Computed values

At the r2SCAN-D4//PBE0-D3(BJ) level, the gas-phase reaction SiH3(NEt2) + H2O → SiH2(NEt2)(OH) + H2 shows a reaction enthalpy at 298 K of -101.6 kJ/mol.
At the transition-state theory on ωB97M-V//PBE0-D3(BJ) level, the gas-phase reaction SiH3(NEt2) → SiH2 + HNEt2 (remark: not checked against measurements) shows a base-10 logarithm of the high-pressure limiting rate constant (in s⁻¹) at 200 °C of -17.3, a base-10 logarithm of the high-pressure limiting rate constant (in s⁻¹) at 300 °C of -11.9 and a base-10 logarithm of the high-pressure limiting rate constant (in s⁻¹) at 400 °C of -8.2.
At the r²SCAN level, a Si vacancy near the pseudomorphic Si0.5Ge0.5/Si(001) interface (site with 4 bonded Si neighbours, 3.4 Å into Si from interface 1) (remark: one site in one model; one charge is only metastable; the same calculation in HSE06 missed its lab check) shows an ε(+2/+1) − E_VBM, Si0.5Ge0.5 of -0.45 eV and an ε(+1/0) − E_VBM, Si0.5Ge0.5 of -0.33 eV.
At the BEEF-vdW + harmonic transition-state theory on rescaled rev-vdW-DF2 geometries and vibrations level, subsurface N migration toward the (111) surface of Rh (adsorbed nitrogen at 5.3 atoms per nm² (3 per cell), only the most loosely bound atom below the surface, moving from its most favorable site between 2.15 and 4.3 Å deep to the most favorable one at most 2.15 Å deep) (remark: not checked against measurements) shows a common logarithm of the first-order rate constant (s⁻¹) at 200 °C of -2.3, a common logarithm of the first-order rate constant (s⁻¹) at 300 °C of 0.3 and a common logarithm of the first-order rate constant (s⁻¹) at 400 °C of 2.2.
According to HSE06 ΔSCF on r2SCAN geometries, a Zn atom (with a share of the trapped electrons; neighbours O at 1.94, 1.96 and 2.09 Å; nearest metal In at 2.66 Å; 1.96 Å from the defect) at an O vacancy (charge 0; the missing O was bonded to 1 In, 2 Ga and 1 Zn; nearest metals In at 1.6 Å, Zn at 2.0 Å, Ga at 2.3 Å, Ga at 2.5 Å and Ga at 2.8 Å) in amorphous form of InGaZnO4 (remark: not checked against measurements; a learned potential made the glass) has a XPS chemical shift ΔEb of the Zn 2p level relative to its mean in the defect-free film of -0.33 eV.
According to PBEsol on rescaled r2SCAN geometries, one H atom captured by the C monovacancy in ditungsten carbide [P-31m, no. 162] (energetically preferred C site, 6 W in the coordination shell of H) (remark: not checked against measurements) has an interstitial H–vacancy binding energy without zero-point correction (positive = attractive) of 0.48 eV and a trapping energy of interstitial hydrogen at the vacancy (positive if trapping is favourable, including r2SCAN zero-point energy) of 0.44 eV.
According to DFT-LDA, wurtzite AlN doped with 16.7% Er on the cation sites (zero external stress, random alloy modelled by one Al40Er8N48 SQS) (remark: the same calculation in r2SCAN+rVV10 missed its lab check) has a kt^2 of 12.0 %.
According to r²SCAN, Hf0.5Zr0.5O2 in the tetragonal P42/nmc structure with Al replacing 3.12% of the cations and F replacing 1.56% of the anions (zero external stress, random alloy modelled by one Zr16Hf15AlO63F SQS) (remark: the same calculation in r2SCAN+rVV10 missed its lab check; the tetragonal cell has distorted in this method) has a ΔE vs. Pca2_1 of 39.9 meV per formula unit.
According to rev-vdW-DF2, one nitrogen atom incorporated substitutionally on the silicon sublattice of TiSi2 (C54 phase) 0.5 Å below the Si/Ti-terminated (131) surface (lattice constants ordered a < b < c) (remark: this method missed its lab check on pure metals; metastable, as a structure with a displaced host atom lies lower) has a ΔE for host + NH3(g) → host with N in place of one Si + 3/2 H2(g) + Si(s) of 0.91 eV and an energy of the impurity at this site relative to the same kind of site 4.6 Å deep (negative means more stable here) of -1.63 eV.
According to HSE06 on r2SCAN geometries, an O atom (bonded to 4 In; 3.39 Å from the defect) at an O vacancy (charge +2; the missing O was bonded to 2 In and 1 Ga; nearest metals In at 2.1 Å, Ga at 2.5 Å, In at 2.6 Å, In at 3.2 Å and In at 3.3 Å) in amorphous indium-gallium oxide (1:1 In:Ga) (remark: such values missed their lab check; a learned potential made the glass; includes a lasting rearrangement of the glass) has a ¹⁷O QCC (C_Q) of 2.33 MHz.
At the r2SCAN + Landauer transport level, H at an interstitial site of the Σ9(221)[1-10] STGB in RuAl with the CsCl structure (GB solute coverage = 1.25 atoms nm⁻²) (remark: this method missed its lab check on pure metals' clean boundaries; may not be converged) shows an increase in resistance-area product over the clean boundary of 0.033 fΩ m², a resistance-area product of 0.883 fΩ m², a mean reflection coefficient for electrons of 54.9 % and a G/A (Landauer) of 0.6218 ×10¹⁵ S/m².
At the LAK on r2SCAN geometries level, an O atom (bonded to 3 In; 2.41 Å from the defect) at an O vacancy (charge +2; the missing O was bonded to 4 In; nearest metals In at 2.1 Å, In at 2.2 Å, In at 2.3 Å, In at 2.7 Å and In at 3.5 Å) in amorphous form of In2O3 (remark: such values missed their lab check; a learned potential made the glass; the structure isn't a minimum in HSE06; includes a lasting rearrangement of the glass) shows a ¹⁷O QCC (C_Q) of 4.79 MHz.
At the CCSD(T)//ωB97X-D3(BJ) level, the gas-phase conversion of SiHCl3 to SiHCl2NHNH2 via protonolysis by N2H4 with release of HCl shows an enthalpy of reaction at 298 K of 16.4 kJ/mol.
According to r²SCAN, S_Si at the NiSi2(111)/3C-SiC(111) coincidence interface with Si termination on both sides (interfacial solute density of one atom per 1.13 nm², 9:13 surface cells in coincidence at 13.9°, SiC side strained by 2.9% and 2.9%) (remark: not checked against measurements; an idealized interface, with no sites tried inside the SiC; the conductor would break within itself first) has an EFS^seg, bulk NiSi2 substitutional site to NiSi2 fracture surface (negative if bound) of -1.61 eV.
According to ωB97M-V//ωB97X-D3(BJ), gas-phase HONO fragmenting into NO2 and atomic hydrogen (parent molecule: nitrous acid) (remark: not checked against measurements) has a bond dissociation energy (BDE) at 0 K of 3.35 eV.
At the PBE0-D3(BJ)/SMD//B3LYP-D4 level, aqueous-phase Si–N bond scission by F⁻/NH4⁺ in the SiN_x model cluster Si(NH2)2F-NHSiH3 (3 additional explicit water molecules, 1 M preassociated etchant, associative pathway) (remark: this method missed its lab check) shows a Gibbs free energy of the product complex relative to the separated reactants at 25 °C of -58.1 kJ/mol.